Computed values

Formula & Case & Theory & Result \\
\hline
gaseous TiCl3(dmp)⁻ & doublet, anion of: trichloro(3-dimethylaminopropyl)titanium & ωB97X-D3(BJ) & most positive spin population of an individual chlorine atom from Hirshfeld analysis 0.03; Hirshfeld spin population on the 3-dimethylaminopropyl ligand 0.01 \\
gaseous LaCl3(py)⁺ & doublet, cation of: trichloro(pyridine)lanthanum & ωB97X-D3(BJ) & most positive spin population of an individual chlorine atom from Hirshfeld analysis 0.50; Hirshfeld spin population on the pyridine ligand 0.00 \\